Simulation summary

Formula & Space group & System & Theory & Remark & Result \\
\hline
interstitial metal atom, Ni, in organosilicate low-k dielectric (SiCOH) with [CH3]/[Si] = 2/3 & - & in the +2 charge state, mean over the most stable site of each cell & DFT-r2SCAN & this method missed its lab check; the glass is a bond-switching model & minimum interatomic distance to Ni 2.02 Å \\
Mo (molybdenum) & #229 & Ni on Mo's site at the 1/2⟨111⟩ screw dislocation, b = 1/2⟨111⟩, line direction ⟨111⟩, defect spacing of 8.1 Å along the line & DFT-PBEsol & - & nearest-neighbor distance of Ni in the bulk 2.71 Å; net charge on the nickel atom from Löwdin population analysis, in the bulk 0.43 e \\